{"formula": "TiAl(101) [P4/mmm] deposited on ZnSe(110) [F4̄3m], fit 2", "xc": "r2SCAN+rVV10", "d_min (film–substrate) [angstrom]": 2.47, "interface dipole [eV]": 0.195}
{"formula": "CuAl₂(101) [I4/mcm] deposited on RuGa₂(111) [Fddd], fit 2", "xc": "r2SCAN+rVV10", "d_min (film–substrate) [angstrom]": 2.48, "interface dipole [eV]": 0.514}
{"formula": "Ta₂C(0001) [P3̄m1] deposited on B₆As(011̄2) [R3̄m]", "xc": "r2SCAN+rVV10", "d_min (film–substrate) [angstrom]": 2.35, "interface dipole [eV]": 0.826}
{"formula": "ZrRu(100) [Pm3̄m] deposited on Bi₂TeO₆(010) [Cmce]", "xc": "r2SCAN+rVV10", "d_min (film–substrate) [angstrom]": 1.98, "interface dipole [eV]": -1.91}
{"formula": "P63/mmc V2AlC(0001) on Pnma LaYO3(110)", "xc": "r2SCAN+rVV10", "d_min (film–substrate) [angstrom]": 2.01, "interface dipole [eV]": 3.78}
{"formula": "Co₂Si(001) [Pnma] deposited on Sr₂SnS₄(010) [Ama2]", "xc": "r2SCAN+rVV10", "d_min (film–substrate) [angstrom]": 2.09, "interface dipole [eV]": 0.977}
{"formula": "Rh(100) [Fm3̄m] deposited on Ba₃MgNb₂O₉(101̄2) [P3̄m1], fit 2", "xc": "r2SCAN+rVV10", "d_min (film–substrate) [angstrom]": 2.00, "interface dipole [eV]": 1.39}
{"formula": "HoRh(111) [Pm3̄m] deposited on Ba₃V₂O₈(0001) [R3̄m]", "xc": "r2SCAN+rVV10", "d_min (film–substrate) [angstrom]": 2.20, "interface dipole [eV]": 2.30}
{"formula": "TaO₂(100) [P4₂/mnm] deposited on ZnSe(110) [F4̄3m]", "xc": "r2SCAN+rVV10", "d_min (film–substrate) [angstrom]": 2.06, "interface dipole [eV]": 0.0619}
{"formula": "LaAlO₃(011̄2) [R3̄c] deposited on Ta₃N₅(110) [Cmcm]", "xc": "r2SCAN+rVV10", "d_min (film–substrate) [angstrom]": 1.94}
{"formula": "YGe(001) [Cmcm] deposited on Ca₃WO₆(101̄) [P2₁/c]", "xc": "r2SCAN+rVV10", "d_min (film–substrate) [angstrom]": 2.08, "interface dipole [eV]": 0.356}
{"formula": "Au(100) [Fm3̄m] deposited on SrAl₄O₇(100) [C2/c]", "xc": "r2SCAN+rVV10", "d_min (film–substrate) [angstrom]": 2.32, "interface dipole [eV]": 1.49}
{"formula": "Fm-3m Au(111) on R-3m Ba3As2O8(0001)", "xc": "r2SCAN+rVV10", "d_min (film–substrate) [angstrom]": 3.17, "interface dipole [eV]": 1.62}
{"formula": "P-31m Ta2N(11-2-1) on F-43m CdS(110)", "xc": "r2SCAN+rVV10", "d_min (film–substrate) [angstrom]": 2.49, "interface dipole [eV]": -0.205}
{"formula": "TaS₂(0001) [P6₃/mmc] deposited on Cu₂CdSnS₄(001) [I4̄2m]", "xc": "r2SCAN+rVV10", "d_min (film–substrate) [angstrom]": 2.27, "interface dipole [eV]": 0.957}
{"formula": "IrO₂(110) [P4₂/mnm] deposited on CdZnTe₂(001) [P4̄m2] [zincblende (100)]", "xc": "r2SCAN+rVV10", "d_min (film–substrate) [angstrom]": 1.91, "interface dipole [eV]": 2.17}
{"formula": "TaRu(110) [P4/mmm] deposited on In₂Ge₂O₇(111) [C2/m]", "xc": "r2SCAN+rVV10", "d_min (film–substrate) [angstrom]": 2.08, "interface dipole [eV]": 0.334}
{"formula": "YSb(100) [Fm3̄m] deposited on AgGaSe₂(101) [I4̄2d]", "xc": "r2SCAN+rVV10", "d_min (film–substrate) [angstrom]": 2.73, "interface dipole [eV]": -0.764}
{"formula": "TiW(110) [Fd3̄m] [bcc (110)] deposited on BN(110) [F4̄3m]", "xc": "r2SCAN+rVV10", "d_min (film–substrate) [angstrom]": 1.97, "interface dipole [eV]": -0.639}
{"formula": "NbB(010) [Cmcm] deposited on HfZrO₄(001) [P1̄] [baddeleyite (001)]", "xc": "r2SCAN+rVV10", "d_min (film–substrate) [angstrom]": 1.97, "interface dipole [eV]": -0.332}
{"formula": "InBr(010) [Cmcm] deposited on SiO₂(011̄1) [P3₂21], fit 3", "xc": "r2SCAN+rVV10", "d_min (film–substrate) [angstrom]": 2.15}
{"formula": "NdSe(100) [Fm3̄m] deposited on SrAs(101̄0) [P6̄2m]", "xc": "r2SCAN+rVV10", "d_min (film–substrate) [angstrom]": 2.97, "interface dipole [eV]": 0.183}
{"formula": "Ta₂Si(211) [I4/mcm] deposited on Cu₂ZnSiS₄(110) [Pmn2₁]", "xc": "r2SCAN+rVV10", "d_min (film–substrate) [angstrom]": 2.29, "interface dipole [eV]": -0.135}
{"formula": "Pnma Co2Si(001) on I4/mmm Ca4Bi2O(001)", "xc": "r2SCAN+rVV10", "d_min (film–substrate) [angstrom]": 2.67, "interface dipole [eV]": 1.36}